Simulation summary

Formula, System, Theory, Remark, Result
(101) surface of α-cristobalite SiO₂ with 4.9 fluorine atoms per square nanometer, "etch step (*O)SiF3 + ClF3(g) → *OClF2 + SiF4(g) (ClF3 breaking the last Si-O back bond; once the site has reacted with 2 HF), 1.63 nm² surface cell", r2SCAN+rVV10, this method missed its lab check on barriers; a higher saddle may lie on the way; a lower path may exist; other bonds change too; the saddle may be that of another motion, "activation energy from the adsorbed state 0.97 eV; E(TS) − E(separated reactants) 0.46 eV; activation energy of the reverse reaction starting from the adsorbed products 0.93 eV; effective activation energy E_a,eff (largest rise from any state to any subsequent state, desorption included) 0.97 eV"
"Si(100)-(2×1) with 0.5 ML NH₂ and 0.5 ML H, one of each per dimer, every NH₂ on the same side of the dimer row", "reaction N-H* + SiH2Cl2 → N-SiH2Cl* + HCl (first ligand exchange), 1.18 nm² surface cell", rev-vdW-DF2//r2SCAN+rVV10, r2SCAN+rVV10 missed its lab check on barriers; a barrierless path may exist; a lower path may exist; the saddle covers only part of the step, activation energy from the adsorbed state 0.19 eV